Calculated properties

Task: estimate the ωB97X-D3(BJ) result for the gas-phase abstraction Rh(acac)(cod) + H → Rh(CH3C(O)CHC(CH2)O)(cod) + H2 (acac: acetylacetonate, cod: 1,5-cyclooctadiene).
Answer: 298 K reaction entropy at 1 bar 18.6 J/(mol K) and zero-point energy difference (products minus reactants) -8.6 kJ/mol

Q: What does ωB97X-D3(BJ) give for gas-phase protolytic ligand exchange between WCl6 and (CH3)2NNH2 forming W(CH3N(CH3)NH)Cl5 and HCl?
A: The 298 K reaction entropy at 1 bar is -21.2 J/(mol K) and the zero-point energy difference (products minus reactants) is -10.2 kJ/mol.